Calculated properties

We ran rev-vdW-DF2//r²SCAN+rVV10 on the reaction O-H* + Hf(MeCp)2Me(OMe) → O-Hf(MeCp)Me(OMe)* + MeCpH (first ligand exchange) on monoclinic HfO2(-111) with hydroxyl coverages of 2.3 OH/nm² (terminal) and 2.3 OH/nm² (bridging) (A = 1.31 nm² per surface cell) (remark: r2SCAN+rVV10 missed its lab check on barriers; a higher saddle may lie on the way; crowded by its periodic images) and found that its ΔE‡ (from the adsorbed state) is 1.12 eV, its energy of the transition state above the separated reactants is 0.04 eV, its reverse barrier from the adsorbed products is 1.89 eV and its overall barrier height, largest energy difference between any state and a later, higher one, counting desorption is 1.12 eV.

We ran optB88-vdW//r²SCAN+rVV10 on the reaction AcOH → OAc* + H* (by O-H scission, opening one of the surface's Si-O bonds; AcOH = acetic acid) on methylated amorphous SiO2 as a model for SiOCH, with 2.8 Si–CH3 nm⁻² and 1.4 OH nm⁻² (A = 1.45 nm² per cell) (remark: r2SCAN+rVV10 missed its lab check on barriers; a lower, reacted state exists; one patch of a glass that a learned potential made; the slab may have a lower form) and found that its barrier height measured from the adsorbed state is 1.66 eV.

We ran rev-vdW-DF2//r²SCAN+rVV10 on the etch step (*Si)GeH2(OH) → *Si(OH) + GeH2(g) (GeH2 leaving) on hydrogen-terminated silicon (111) with one Si-H bond per top-layer atom (simulation cell of 1.15 nm²) (remark: r2SCAN+rVV10 missed its lab check on barriers; the products lie above the transition state; the saddle covers only part of the step) and found that its activation energy Ea is 1.08 eV and its overall activation barrier including desorption (largest uphill energy difference from any state to a later one) is 1.48 eV.

When the etch step (*N)2SiF2 + HF(g) + NH3(g) → (*N)SiF3 + *NH + NH3(g) (HF breaking the Si-N back bond, with NH3 as the proton's relay; once the site has reacted with 1 HF) on β-Si3N4(10-10) surface with 4.5 NH2 and 4.5 NH groups per nm² (surface area of 1.32 nm² per cell) is calculated with ωB97M-V//r²SCAN+rVV10 with a CCSD(T) cluster correction (remark: r2SCAN+rVV10 missed its lab check on barriers; a higher saddle may lie on the way; a lower path may exist; the saddle covers only part of the step), the barrier height measured from the adsorbed state is 1.13 eV, the ΔETS (relative to the separated reactants) is -0.10 eV and the reverse barrier from the adsorbed products is 1.22 eV.

When the etch step *SnF + *O + HF(g) + HF(g) → *SnF-F + *O-H + HF(g) (HF splitting its H-F bond over SnF and O, with a second HF as the proton's relay) on fluorinated rutile SnO2(110), with 4.7 terminal F and 4.7 bridging F per nm² (simulation cell of 1.29 nm²) is calculated with rev-vdW-DF2//r²SCAN+rVV10 (remark: not checked against measurements; a higher saddle may lie on the way; sensitive to the slab's thickness; the saddle covers only a later part of the step), the barrier height ΔE‡ above the adsorbed pre-reaction complex is 1.34 eV and the ΔETS vs. isolated reactants is 0.58 eV.

When the reaction HexSH → C6H13S* + H* (by S-H scission; HexSH = hexanethiol) on bare ruthenium(0001) (A = 1.01 nm² per cell) is calculated with rev-vdW-DF2//r²SCAN+rVV10 (remark: r2SCAN+rVV10 missed its lab check on barriers; a lower path may exist), the barrier height measured from the adsorbed state is 0.17 eV and the saddle-point energy relative to the isolated reactants is -1.81 eV.

We ran r²SCAN+rVV10 on the reaction SnCl4(g) → SnCl3* + Cl* (dissociative adsorption; SnCl3 goes to the Ge atom and Cl to the Si atom) at neighbouring atoms of two dimers in one row (bare Si and bare Ge) on 2×1-reconstructed Si(001), otherwise H-terminated (A = 2.36 nm² per surface cell) (remark: this method missed its lab check on barriers; no saddle was found; the barrier from the intact adsorbed state is unknown) and found that its activation energy from the start of the reaction path is 0.00 eV.

When the reaction H* + H* → H2(g) (recombinative desorption) at the two atoms of one dimer (Ge-H and Ge-H) on H-covered Ge(001)-2×1, strained by +1.5% in its plane (A = 2.64 nm² per surface cell) is calculated with RPBE//r²SCAN+rVV10 (remark: r2SCAN+rVV10 missed its lab check on barriers), the energy barrier is 1.86 eV and the reverse barrier from the adsorbed products is 0.97 eV.